Computed values

Task: estimate the transition-state theory on HSE06-D3(BJ)//r2SCAN+rVV10 result for the reaction O-Al(iBu)2* + H2O → O-Al(iBu)(OH)* + isobutane (co-reactant's ligand exchange; following O-H* + Al(iBu)3 → O-Al(iBu)2* + isobutane; the grafted Al is bonded to one O and one OH of the surface) on (101)-oriented alpha-cristobalite SiO₂ with a silanol number of 4.9 OH/nm2 (all single silanols) (simulation cell of area 1.63 nm²) (remark: r2SCAN+rVV10 missed its lab check on barriers).
Answer: log10 of the pseudo-first-order rate constant (s⁻¹) for reaction of a free site with the gas at 1 Torr and 200 °C 4.3, log10 of the pseudo-first-order rate constant (s⁻¹) for reaction of a free site with the gas at 1 Torr and 300 °C 3.8, log10 of the pseudo-first-order rate constant (s⁻¹) for reaction of a free site with the gas at 1 Torr and 400 °C 3.5, common logarithm of the rate coefficient in s⁻¹ for reaction from the adsorbed state at T = 100 °C 4.3, common logarithm of the rate coefficient in s⁻¹ for reaction from the adsorbed state at T = 200 °C 5.9 and common logarithm of the rate coefficient in s⁻¹ for reaction from the adsorbed state at T = 300 °C 7.0

Task: estimate the transition-state theory on r2SCAN+rVV10 result for the reaction SiH3CH3(g) → SiH3* + CH3* (dissociative adsorption) at two top atoms that face each other across a trough (bare Si and bare Si) on otherwise H-saturated Si(110) (surface supercell of 1.25 nm²) (remark: this method missed its lab check on barriers).
Answer: log10 of the gas-surface reaction rate in s⁻¹ per free site at a reactant gas pressure of 1 Torr and 400 °C -1.6, log10 of the gas-surface reaction rate in s⁻¹ per free site at a reactant gas pressure of 1 Torr and 600 °C -0.8, log10 of the gas-surface reaction rate in s⁻¹ per free site at a reactant gas pressure of 1 Torr and 800 °C -0.2, log10 of the gas-surface reaction rate in s⁻¹ per free site at a reactant gas pressure of 1 Torr and 1000 °C 0.2, log10 of the rate coefficient in s⁻¹ for crossing the barrier out of the adsorbed state at 400 °C 6.1 and log10 of the rate coefficient in s⁻¹ for crossing the barrier out of the adsorbed state at 600 °C 7.1